MoFeP(11-21) slab (P-62m) / RPBE / RPBE ΔE_ads(*N): -1.00 eV